DFT results

amorphous In-Zn oxide (In:Zn = 1:5), O atom (bonded to 2 In and 2 Zn at 1.90 to 2.24 Å), defect-free, quenched sample 5 by HSE06 on r2SCAN geometries (remark: such values missed their lab check; a learned potential made the glass) => ¹⁷O quadrupole coupling C_Q (eQV_zz/h) 2.82 MHz